{"compound": "Re3CO", "space_group": "P-3m1", "method": "r²SCAN", "volume [Å³ per atom]": 11.9}
{"compound": "Pd2Cu5Be5", "space_group": "P-3m1", "method": "r²SCAN", "net moment [μB per atom]": 0.00}
{"compound": "Ho4CSe3", "space_group": "Cmmm", "method": "r²SCAN", "coherence length without defects in r2SCAN [nm]": 4288, "London penetration depth without defects in r2SCAN [nm]": 69, "product of λ and the phonons' mean square energy in r2SCAN [meV²]": 195, "logarithmic mean energy of the phonons that couple in r2SCAN [meV]": 15.9, "depairing current density without defects [MA/cm²]": 0.00}
{"compound": "ZnInAl2As3Se", "space_group": "Pm", "system": "temperature: 300", "method": "r²SCAN", "lattice thermal conductivity in its best direction at 300 K by the Boltzmann equation in r2SCAN [W/(m K)]": 13.36, "mean lattice thermal conductivity with one isotope of each element at 300 K by the Boltzmann equation in r2SCAN [W/(m K)]": 11.66, "share of the heat-carrying phonons' scattering that is by four-phonon collisions at 300 K by the Boltzmann equation in r2SCAN [%]": 9.3, "free path beyond which half of the heat is carried at 300 K by the Boltzmann equation in r2SCAN [nm]": 196.5, "lattice thermal conductivity along a at 300 K by the Boltzmann equation in r2SCAN [W/(m K)]": 10.97, "lattice thermal conductivity along b at 300 K by the Boltzmann equation in r2SCAN [W/(m K)]": 13.36}
{"compound": "boron nitride", "space_group": "Pm-3n", "method": "r²SCAN", "calculated band gap [eV]": 1.94, "measured": "BN (hexagonal, P63/mmc): band gap 5.96 eV (quasi-direct)"}
{"compound": "Fr2Rb2Se", "space_group": "R-3m", "method": "isotropic Eliashberg theory in PBEsol", "superconducting temperature by isotropic Eliashberg theory [K]": 0.0}
{"compound": "ScZrTc4", "space_group": "P63mc", "system": "(11-22) surface", "method": "r²SCAN", "surface energy [J/m²]": 2.59}
{"compound": "Ti2Tc5Ge2", "space_group": "P3m1", "method": "PBEsol", "bulk modulus [GPa]": 242}
{"compound": "CuP3", "space_group": "Im-3", "method": "r²SCAN", "net moment [μB per atom]": 0.00}
{"compound": "spinel zinc indate", "method": "r²SCAN", "electronic permittivity by r2SCAN": 4.22}
{"compound": "Ga2BP3N8", "space_group": "R3", "method": "r²SCAN", "density [g/cm³]": 4.21, "energy above competing phases [meV/atom]": -4, "cohesive energy [eV/atom]": 4.94}
{"compound": "LuYCo4", "space_group": "F-43m", "system": "transition: Curie", "method": "r2SCAN linear response", "mean-field Curie temperature by linear response [K]": 1031, "Curie-Weiss temperature by linear response [K]": 1031, "magnon bandwidth by linear response [meV]": 705, "spin-wave stiffness by linear response [meV Å²]": 613}
{"compound": "YZrN2", "space_group": "Fd-3m", "method": "r²SCAN", "shear modulus [GPa]": 157, "Young's modulus [GPa]": 380}
{"compound": "RuOs3", "space_group": "P63/mmc", "method": "r²SCAN", "calculated band gap [eV]": 0.00}
{"compound": "calcium orthogermanate", "space_group": "Pnma", "system": "(1 0 0) surface", "method": "r²SCAN", "ionization potential [eV]": 4.77}
{"compound": "BaSrBiAlO6", "space_group": "I-4", "method": "r²SCAN", "calculated least direct gap [eV]": 0.87}